DFT results

[PET-OMat-S (machine-learned potential)] FeSb3 [Im-3], neutral Fe-on-Sb antisite, 32-atom cell, Fe-rich: formation enthalpy = 2.35 eV
[r2SCAN] Ag₃AsO₄ (trisilver arsenate) [P-43n], neutral xenon in an interstitial position (Xeᵢ), 32-site supercell, all Δμ = 0 relative to the elemental phases: formation enthalpy = 4.07 eV
[PBEsol] low quartz (silicon(IV) oxide), (0001)-oriented surface, slab thickness = 12.7 Å: surface energy σ = 2.40 J m-2; vs experimental value: SiO2 (quartz, P3121): mean surface energy 0.78 J/m² (powder)
[PBEsol] HfTi₃O₈ [Cmmm]: unit-cell parameter a = 6.552 angstrom, length of lattice vector b = 6.597 angstrom, unit-cell parameter c = 6.031 angstrom
[PBE] WMoN₂(11-20) surface [P3m1], slab thickness = 5.8 Å (remark: doubtful: it includes the strain energy of another functional's geometry): surface energy σ = 1.29 J m-2
[AM05] Ba₂SnPbHf₄O₁₂ [Pmm2] (remark: doubtful): hole effective mass (harmonic mean over directions) = 2.071 mₑ
[PBEsol] ZrTiSe₄, chlorine on the selenium site (ClSe) (next to 2 Ti and 1 Zr) in a sheet, site fraction 1/24: unit-cell parameter a = 3.612 angstrom, length of lattice vector b = 6.258 angstrom, height difference Δz between the highest and lowest atoms = 3.196 angstrom, mean distance between the dopant and its 3 nearest neighbours = 2.633 angstrom, relative variation of the area per atom = 0.205 %
[MACE-MPA-0 (machine-learned potential)] AlB2N2P [Imm2], (100) surface, 5.3 Å film: surface energy σ = 0.72 J m-2
[PBE] SnPtTe₄(100) surface [C2/m], slab thickness = 5.5 Å (remark: doubtful: it includes the strain energy of another functional's geometry): surface energy σ = 0.02 J m-2
[r2SCAN] TaNb₄Ru₅ [C2/m]: unit-cell parameter a = 14.36 angstrom, length of lattice vector b = 4.372 angstrom, unit-cell parameter c = 5.406 angstrom, theoretical density = 11.15 g/cc, mean nearest-neighbour distance = 2.643 angstrom, angle between the a and c axes of the conventional cell = 111.7 degrees
[PBE+rVV10L] CoPd(11-20) surface [P-6m2], slab thickness = 9.3 Å: work function φ = 4.60 eV
[PBE] CoCuAl, (100)-oriented film, t ≈ 7 Å, outermost Al atoms replaced with Sn (remark: doubtful): work function φ = 4.34 eV
[PET-OMat-S (machine-learned potential)] GaAlAsSb [P3m1]: Voigt–Reuss–Hill shear modulus = 31.87 GPa, Hill Young's modulus E_H = 79.90 GPa, c11 = 101.5 GPa, c12 = 36.55 GPa, c13 = 24.15 GPa, c33 = 113.3 GPa
[mBJ] ZrTiSnSiO₈ [I-4m2] (remark: doubtful): m_e* = 8.75 mₑ
[PBE] InGa₂PAs₂ [P3m1], sulfur on the arsenic site (SAs) (next to 1 Ga and 3 In), 25% S-doped: unit-cell parameter a = 4.110 angstrom, unit-cell parameter c = 10.20 angstrom, mean distance between the dopant and its 4 nearest neighbours = 2.602 angstrom, relative change in volume per atom = 0.776 %
[PBEsol] KAgTe [P4/nmm], neutral antisite tellurium on the silver sublattice (TeAg), 24-site supercell, all Δμ = 0 relative to the elemental phases: formation enthalpy = 1.55 eV